formula & system & theory & remark & result \\
\hline
shorted capacitor of polar (Pca21) Hf0.5Zr0.5O2 (001) on Ti-ended TiN(111) and under Au(111) & 8 cation planes thick, ordered alloy, rock-salt TiN and fcc Au strained to fit the film, abrupt single-domain model, polarization counted from cubic fluorite, at the bottom electrode & TASK on r²SCAN+rVV10 geometries & the same calculation in r2SCAN+rVV10 missed its lab check; an electrode reconstructed; includes any change in the interface's bonding & change in the electron barrier on polarization switching (pointing away from the electrode minus toward it) 1.00 eV \\
(001)-oriented polar orthorhombic Hf0.5Zr0.5O2 (space group Pca2_1) between short-circuited (110)-oriented tungsten electrodes & 8 cation planes thick, ordered alloy, bcc W strained to fit the film, abrupt single-domain model, polarization counted from cubic fluorite, with 1/2 O added for each outermost cation at its top interface, at the bottom electrode & PBEsol on r²SCAN+rVV10 geometries & the same calculation in r2SCAN+rVV10 missed its lab check; includes any change in the interface's bonding & change in the electron barrier on polarization switching (pointing away from the electrode minus toward it) -0.47 eV \\
a shorted capacitor of polar (Pca21) Hf0.5Zr0.5O2 (001) between Ti-ended TiN(111) electrodes & 8 cation planes thick, ordered alloy, rock-salt TiN strained to fit the film, abrupt single-domain model, polarization counted from cubic fluorite, with 1/2 O removed and 1/2 N added for each outermost cation at its top interface, at the bottom electrode & TASK on r²SCAN+rVV10 geometries & the same calculation in r2SCAN+rVV10 missed its lab check; includes any change in the interface's bonding & change in the electron barrier on polarization switching (pointing away from the electrode minus toward it) 0.68 eV \\
a shorted capacitor of wurtzite ZnO (0001) between Ag(111) electrodes & 8 cation planes thick, fcc Ag strained to fit the film, abrupt single-domain model & LDA on r²SCAN+rVV10 geometries & the same calculation in r2SCAN+rVV10 missed its lab check; sensitive to the k-mesh; a band edge is near the Fermi level in r2SCAN+rVV10, so carriers may spill into the film; includes any change in the interface's bonding & change in the electron barrier on polarization switching (pointing away from the electrode minus toward it) 0.29 eV \\
TiN(001)/P4mm-PbZr0.5Ti0.5O3(001)/TiN(001) capacitor under short-circuit boundary conditions & 16 cation planes thick, ending in (Zr,Ti)O2 below and PbO above, ordered alloy, rock-salt TiN strained to fit the film, abrupt single-domain model, at the top electrode & spin-polarized r²SCAN+rVV10 on geometries relaxed without spin & the same calculation in r2SCAN+rVV10 missed its lab check; the electrode is strained by up to 5.5%; sensitive to spin; carriers spilled into the film in r2SCAN+rVV10, so barriers and fields reflect a pinned band edge, not the interface; electrons in the film probably pin an interface's barrier; includes any change in the interface's bonding & change in the electron barrier on polarization switching (pointing away from the electrode minus toward it) -0.21 eV \\
a shorted capacitor of tetragonal (P4mm) PbZr0.5Ti0.5O3 (001) between TiC(001) electrodes & 17 cation planes thick, ending in (Zr,Ti)O2, ordered alloy, rock-salt TiC strained to fit the film, abrupt single-domain model & PBEsol on r²SCAN+rVV10 geometries & the same calculation in r2SCAN+rVV10 missed its lab check; the electrode is strained by up to 7.7%; carriers spilled into the film in r2SCAN+rVV10, so barriers and fields reflect a pinned band edge, not the interface; includes any change in the interface's bonding & change in the electron barrier on polarization switching (pointing away from the electrode minus toward it) 1.09 eV \\
wurtzite Al0.67Sc0.33N(0001) grown on Mo(110) and capped with Al(111), under short-circuit conditions & 8 cation planes thick, ordered alloy with zigzag chains of the rarer cation, bcc Mo and fcc Al strained to fit the film, abrupt single-domain model, at the bottom electrode & RPBE on r²SCAN+rVV10 geometries & the same calculation in r2SCAN+rVV10 missed its lab check; an electrode reconstructed; includes any change in the interface's bonding & change in the electron barrier on polarization switching (pointing away from the electrode minus toward it) -0.42 eV \\
wurtzite-phase Ga0.67Sc0.33N (0001) layer between two grounded Si-terminated CoSi2 (111) contacts & 8 cation planes thick, ordered alloy with zigzag chains of the rarer cation, fluorite-type CoSi2 strained to fit the film, abrupt single-domain model & LDA on r²SCAN+rVV10 geometries & the same calculation in r2SCAN+rVV10 missed its lab check; includes any change in the interface's bonding & change in the electron barrier on polarization switching (pointing away from the electrode minus toward it) -0.55 eV \\
a shorted capacitor of polar (Pca21) HfO2 (001) between V-ended VN(111) electrodes & 8 cation planes thick, rock-salt VN strained to fit the film, abrupt single-domain model, polarization counted from cubic fluorite & PBEsol on r²SCAN+rVV10 geometries & the same calculation in r2SCAN+rVV10 missed its lab check; includes any change in the interface's bonding & change in the electron barrier on polarization switching (pointing away from the electrode minus toward it) -0.50 eV \\
TaN/o-Hf0.5Zr0.5O2/TaN stack in short circuit ((001)-oriented Pca2_1 film, Ta-terminated (111) electrodes) & 8 cation planes thick, ordered alloy, rock-salt TaN strained to fit the film, abrupt single-domain model, polarization counted from cubic fluorite, with 1/2 N added for each outermost cation at its top interface, at the top electrode & spin-polarized r²SCAN+rVV10 on geometries relaxed without spin & the same calculation in r2SCAN+rVV10 missed its lab check; an electrode reconstructed; includes any change in the interface's bonding & change in the electron barrier on polarization switching (pointing away from the electrode minus toward it) 0.06 eV \\
IrAl/ZrO2/IrAl capacitor (polar Pca2_1 (001) film, (110) electrodes, short-circuited) & 8 cation planes thick, CsCl-type IrAl strained to fit the film, abrupt single-domain model, polarization counted from cubic fluorite & PBEsol with a finer k-mesh on r²SCAN+rVV10 geometries & the same calculation in r2SCAN+rVV10 missed its lab check; includes any change in the interface's bonding & change in the electron barrier on polarization switching (pointing away from the electrode minus toward it) -0.31 eV \\
wurtzite-phase Zn0.67Mg0.33O (0001) layer between two grounded C-terminated TaC (111) contacts & 8 cation planes thick, ordered alloy with zigzag chains of the rarer cation, rock-salt TaC strained to fit the film, abrupt single-domain model & PBEsol on r²SCAN+rVV10 geometries & the same calculation in r2SCAN+rVV10 missed its lab check; a band edge is near the Fermi level in r2SCAN+rVV10, so carriers may spill into the film; includes any change in the interface's bonding & change in the electron barrier on polarization switching (pointing away from the electrode minus toward it) -1.70 eV \\
(001)-oriented polar orthorhombic HfO2 (space group Pca2_1) between short-circuited (110)-oriented molybdenum electrodes & 8 cation planes thick, bcc Mo strained to fit the film, abrupt single-domain model, polarization counted from cubic fluorite, with 1/2 N added for each outermost cation at its top interface, at the bottom electrode & r²SCAN+rVV10 & this method missed its lab check; includes any change in the interface's bonding & change in the electron barrier on polarization switching (pointing away from the electrode minus toward it) -0.47 eV; effective screening length -0.037 Å \\
shorted capacitor of wurtzite Al0.67Sc0.33N (0001) on Pt(111) and under Ti(0001) & 8 cation planes thick, ordered alloy with zigzag chains of the rarer cation, fcc Pt and hcp Ti strained to fit the film, single domain, at the bottom electrode & RPBE on r²SCAN+rVV10 geometries & the same calculation in r2SCAN+rVV10 missed its lab check; an electrode reconstructed; an interface reacted; includes any change in the interface's bonding & change in the electron barrier on polarization switching (pointing away from the electrode minus toward it) -0.75 eV \\
(001)-oriented polar orthorhombic Hf0.5Zr0.5O2 (space group Pca2_1) between short-circuited (110)-oriented molybdenum electrodes & 8 cation planes thick, ordered alloy, bcc Mo strained to fit the film, abrupt single-domain model, polarization counted from cubic fluorite, with 1/2 O added for each outermost cation at its top interface, at the bottom electrode & LDA on r²SCAN+rVV10 geometries & the same calculation in r2SCAN+rVV10 missed its lab check; includes any change in the interface's bonding & change in the electron barrier on polarization switching (pointing away from the electrode minus toward it) 0.06 eV \\
short-circuited Mo(111)/wurtzite Al0.86B0.14N(0001)/Mo(111) capacitor & 8 cation planes thick, ordered alloy with zigzag chains of the rarer cation, bcc Mo strained to fit the film, abrupt single-domain model & RPBE on r²SCAN+rVV10 geometries & the same calculation in r2SCAN+rVV10 missed its lab check; includes any change in the interface's bonding & change in the electron barrier on polarization switching (pointing away from the electrode minus toward it) 0.72 eV \\
a shorted capacitor of polar (Pca21) Hf0.5Zr0.5O2 (111) between Ru(0001) electrodes & 6 cation planes thick, ordered alloy, hcp Ru strained to fit the film, abrupt single-domain model, polarization counted from cubic fluorite, with V in place of all the outermost cations and 1/2 O added for each outermost cation at its top interface, at the bottom electrode & r²SCAN+rVV10 & this method missed its lab check; sensitive to spin; includes any change in the interface's bonding & change in the electron barrier on polarization switching (pointing away from the electrode minus toward it) -0.17 eV; effective screening length -0.021 Å \\
TiN/o-ZrO2/TiN stack in short circuit ((001)-oriented Pca2_1 film, Ti-terminated (111) electrodes) & 8 cation planes thick, rock-salt TiN strained to fit the film, abrupt single-domain model, polarization counted from cubic fluorite, with 1 O added for each outermost cation at its top interface, at the bottom electrode & PBEsol on r²SCAN+rVV10 geometries & the same calculation in r2SCAN+rVV10 missed its lab check; includes any change in the interface's bonding & change in the electron barrier on polarization switching (pointing away from the electrode minus toward it) 0.30 eV \\
wurtzite-phase Al0.67Sc0.33N (0001) layer between two grounded Ti-terminated TiN (111) contacts & 8 cation planes thick, ordered alloy with zigzag chains of the rarer cation, rock-salt TiN strained to fit the film, single domain, with In in place of all the outermost cations at its top interface, at the bottom electrode & r²SCAN+rVV10 & this method missed its lab check; the electrode is strained by up to 5.6%; an interface reacted; includes any change in the interface's bonding & change in the electron barrier on polarization switching (pointing away from the electrode minus toward it) -1.18 eV; effective screening length -0.049 Å \\
shorted BaTiO3-based FeCAP (P4mm phase, (001) orientation) with Pt(001) electrodes & 17 cation planes thick, ending in BaO, fcc Pt strained to fit the film, abrupt single-domain model, with Pb in place of all the outermost cations at its top interface, at the bottom electrode & r²SCAN+rVV10 & this method missed its lab check; includes any change in the interface's bonding & change in the electron barrier on polarization switching (pointing away from the electrode minus toward it) -0.49 eV; effective screening length -0.062 Å \\
TiN/o-HfO2/TiN stack in short circuit ((001)-oriented Pca2_1 film, Ti-terminated (111) electrodes) & 8 cation planes thick, rock-salt TiN strained to fit the film, abrupt single-domain model, polarization counted from cubic fluorite, with 1/2 O removed and 1/2 N added for each outermost cation at its top interface, at the bottom electrode & LDA on r²SCAN+rVV10 geometries & the same calculation in r2SCAN+rVV10 missed its lab check; a band edge is near the Fermi level in r2SCAN+rVV10, so carriers may spill into the film; electrons in the film probably pin an interface's barrier; includes any change in the interface's bonding & change in the electron barrier on polarization switching (pointing away from the electrode minus toward it) -0.22 eV \\
short-circuited Al(111)/wurtzite Al0.86Sc0.14N(0001)/Al(111) capacitor & 8 cation planes thick, ordered alloy with zigzag chains of the rarer cation, fcc Al strained to fit the film, abrupt single-domain model & RPBE on r²SCAN+rVV10 geometries & the same calculation in r2SCAN+rVV10 missed its lab check; an electrode reconstructed; includes any change in the interface's bonding & change in the electron barrier on polarization switching (pointing away from the electrode minus toward it) -0.23 eV \\
short-circuited Rh/o-Hf0.5Zr0.5O2/Rh heterostructure (polar Pca2_1 phase, all layers (111)-oriented) & 6 cation planes thick, ordered alloy, fcc Rh strained to fit the film, abrupt single-domain model, polarization counted from cubic fluorite, with 1/2 O added for each outermost cation at its top interface, at the top electrode & PBEsol with a finer k-mesh on r²SCAN+rVV10 geometries & the same calculation in r2SCAN+rVV10 missed its lab check; includes any change in the interface's bonding & change in the electron barrier on polarization switching (pointing away from the electrode minus toward it) -0.18 eV \\
short-circuited capacitor of tetragonal P4mm PbZr0.5Ti0.5O3(001) with O-terminated IrO2(101) electrodes & 11 cation planes thick, ending in PbO, ordered alloy, rutile IrO2 strained to fit the film, single domain & LDA on r²SCAN+rVV10 geometries & the same calculation in r2SCAN+rVV10 missed its lab check; the electrode is strained by up to 5.9%; an interface reacted; includes any change in the interface's bonding & change in the electron barrier on polarization switching (pointing away from the electrode minus toward it) 0.42 eV \\